We ran ωB97X-D3(BJ) on the gas-phase ligand exchange Cu(P(CH3)3)(acac) + Si2H6 → CuH(P(CH3)3) + CH3C(O)CHC(CH3)OSiH2SiH3 (acac: acetylacetonate) and found that its 298 K reaction entropy at 1 bar is 1.1 J/(mol K) and its vibrational zero-point term in ΔrH is 1.1 kJ mol⁻¹.
We ran ωB97X-D3(BJ) on the abstraction Al(CH3)2Cl(g) + Br(g) → Al(CH2)(CH3)Cl(g) + HBr(g) and found that its 298 K reaction entropy at 1 bar is 22.9 J/(mol K) and its vibrational zero-point term in ΔrH is -16.4 kJ mol⁻¹.
When the formation of Al(GeH2CH3)(CH3)Cl from Al(CH3)2Cl and GeH2 via gas-phase insertion is calculated with ωB97X-D3(BJ), the 298 K reaction entropy at 1 bar is -153.5 J/(mol K) and the vibrational zero-point term in ΔrH is 17.0 kJ mol⁻¹.
When the gas-phase protolysis Rh(EtCp)(cod) + HI → Rh(cod)I + EtCpH (EtCpH: 1-ethylcyclopentadiene, cod: 1,5-cyclooctadiene) is calculated with ωB97X-D3(BJ), the 298 K reaction entropy at 1 bar is 56.9 J/(mol K) and the vibrational zero-point term in ΔrH is 10.1 kJ mol⁻¹.
When the gas-phase ligand exchange Sc(N(CH3)2)3 + AlCl3 → Sc(N(CH3)2)2Cl + Al(N(CH3)2)Cl2 is calculated with ωB97X-D3(BJ), the 298 K reaction entropy at 1 bar is 10.0 J/(mol K) and the vibrational zero-point term in ΔrH is 4.7 kJ mol⁻¹.
When the gas-phase silylation Mo(N(CH3)2)4 + SiH2Cl2 → Mo(N(CH3)2)3(SiHCl2) + HN(CH3)2 is calculated with ωB97X-D3(BJ), the 298 K reaction entropy at 1 bar is 25.9 J/(mol K) and the vibrational zero-point term in ΔrH is 8.3 kJ mol⁻¹.
When the gas-phase conversion of WHF5 to WH2F4 via protonolysis by H2 with release of HF is calculated with ωB97X-D3(BJ), the 298 K reaction entropy at 1 bar is 13.8 J/(mol K) and the vibrational zero-point term in ΔrH is 14.0 kJ mol⁻¹.
When the gas-phase protolysis Si(OCH3)4 + CH3CH2OH → Si(OCH2CH3)(OCH3)3 + CH3OH is calculated with ωB97X-D3(BJ), the 298 K reaction entropy at 1 bar is 0.0 J/(mol K) and the vibrational zero-point term in ΔrH is 0.2 kJ mol⁻¹.
We ran PBE0-D3(BJ) on the gas-phase reaction CuCp(CNMe) → CuCp + CNMe (CNMe: methyl isocyanide) (remark: this method missed its lab check) and found that its entropy of reaction, ΔS_rxn (T = 298 K, P = 1 bar) is 145 J/(mol K).
We ran ωB97X-D3(BJ) on the metathesis reaction Co(CH2CHCH2)(CO)3 + TiCl4 → CoCl(CO)3 + Ti(CH2CHCH2)Cl3 in the gas phase and found that its 298 K reaction entropy at 1 bar is 62.9 J/(mol K) and its vibrational zero-point term in ΔrH is -11.1 kJ mol⁻¹.
We ran ωB97X-D3(BJ) on the metathesis reaction SnCl4 + GeH4 → SnHCl3 + GeH3Cl in the gas phase and found that its 298 K reaction entropy at 1 bar is 26.8 J/(mol K) and its vibrational zero-point term in ΔrH is 1.8 kJ mol⁻¹.
When the gas-phase ligand exchange IrCl(CO)3 + SiH3N(CH3)2 → Ir(N(CH3)2)(CO)3 + SiH3Cl is calculated with ωB97X-D3(BJ), the 298 K reaction entropy at 1 bar is -21.6 J/(mol K) and the vibrational zero-point term in ΔrH is 0.5 kJ mol⁻¹.
When the gas-phase conversion of In(CH3O)2F to In(CH3O)3 via protonolysis by CH3OH with release of HF is calculated with ωB97X-D3(BJ), the 298 K reaction entropy at 1 bar is -21.2 J/(mol K) and the vibrational zero-point term in ΔrH is -7.1 kJ mol⁻¹.
When the gas-phase ligand exchange SiH2I2 + Si(CH3)3[N(CH3)2] ⟶ SiH2IN(CH3)2 + SiI(CH3)3 is calculated with ωB97X-D3(BJ), the 298 K reaction entropy at 1 bar is -5.0 J/(mol K) and the vibrational zero-point term in ΔrH is 2.6 kJ mol⁻¹.
When the gas-phase conversion of RhF6 to Rh(HCOO)F5 via protonolysis by HCOOH with release of HF is calculated with ωB97X-D3(BJ) (remark: a species has a lower, rearranged form), the 298 K reaction entropy at 1 bar is -3.4 J/(mol K) and the vibrational zero-point term in ΔrH is -10.7 kJ mol⁻¹.
When the addition reaction MoOCl3 + Si2H6 → Mo(SiH3O)(SiH3)Cl3 in the gas phase is calculated with ωB97X-D3(BJ), the 298 K reaction entropy at 1 bar is -156.2 J/(mol K) and the vibrational zero-point term in ΔrH is 8.6 kJ mol⁻¹.